formula & space group & case & theory & remark & result & experiment \\
\hline
HfVGe2 & Imm2 & - & HSE06 & doubtful: it relaxed to a cell whose proportions differ from the given one's by over 8% & density of states within about 0.2 eV of the Fermi energy 0.538 states/eV per atom; mean magnitude of the group velocity on the Fermi surface 3.004 10⁵ m/s & - \\
ordered Hf₀.₂₅Zr₀.₇₅Pt₂ & Immm, no. 71 & - & r2SCAN & - & minimum optical phonon frequency ω_min at the Γ point (imaginary modes negative) -30.84 cm-1 & - \\
Au₃Cu & Pm3̄m, no. 221 & applied [110]–[001] shear of +3.6% & EAM (force field) & without LO-TO splitting & ω_max(Γ) 180 cm-1 & - \\
Cr₂CuRuNi₂Ga₂ & C222, no. 21 & - & PBEsol & not the ground state & bulk modulus K 185 GPa & - \\
SnCd₄Se₅ & I4̄, no. 82 & +3% (001) biaxial strain & r2SCAN & - & strain energy 4.942 meV/atom; avg. in-plane stress (+ = tension) 0.840 GPa & - \\
BaScHg₂Al₂ & P3̄m1, no. 164 & - & r2SCAN & - & mean atomic volume 25 Å3/atom & - \\
Rh₂CdLi₃ & Cmmm, no. 65 & - & r2SCAN & - & density ρ 6.489 g/cm³; average nearest-neighbor distance 2.574 angstrom; cell parameter a 4.566 angstrom; cell length b 8.637 angstrom; c 4.400 angstrom; average distance from the Li site to its 12 nearest neighbors 2.786 angstrom & - \\
CuHg₂GaS₄ & I4̄, no. 82 & - & PBEsol+D3(BJ) & doubtful: it includes the strain energy of another functional's geometry & E_f -0.5 eV per atom & - \\
Ru₄Al₃Sn & Pmmm, no. 47 & - & PBEsol & - & minimum optical phonon frequency ω_min at the Γ point (imaginary modes negative) 93.63 cm-1; electron-phonon coupling constant λ 0.339; electron MFP at 300 K 8.227 nm & - \\
CaGa2O4 & P21 & - & PBEsol & - & total (electronic + ionic) dielectric constant 11 & CaGa2O4 (phase not stated): static permittivity = 10.6 (ceramic, microwave frequency, sintered at 1275 C) \\
HgZn₂SeTe₂ & Imm2, no. 44 & ε_[010] = +1%, uniaxial & PET-MAD-S 1.6+D3(BJ) (machine-learned potential) & without LO-TO splitting & ω_max(Γ) 199 cm-1 & - \\
RuRh₃ & Pmmm, no. 47 & - & BEEF-vdW & - & minimum optical phonon frequency ω_min at the Γ point (imaginary modes negative) 140.8 cm-1 & - \\
In₄Al₂P₃Sb₃ & P3m1, no. 156 & ε_[112̄0] = +0.8%, uniaxial & r2SCAN & - & mean strain normal to the load axis -0.238 % & - \\
Pb₂Si₅C & Cmm2, no. 35 & lattice fixed to that of Sn₂Si₅C & HSE06 & - & calculated band gap 0.0 eV & - \\
Ga4AlBN6 & R3 & at 4 GPa & r²SCAN+D4 & - & calculated band gap 3.4 eV & - \\
In2SnSTe2 & P3m1 & - & SevenNet-0 (machine-learned potential) & without LO-TO splitting & ω_max(Γ) 153 cm-1 & - \\